Calculated properties

Calculations on Ba2YO3F (P4/nmm) with r²SCAN yield a nearest neighbours (Y–O) of 2.18 Å, a nearest neighbours (Ba–O) of 2.50 Å, a nearest neighbours (Y–F) of 2.53 Å and a nearest neighbours (Ba–F) of 2.66 Å.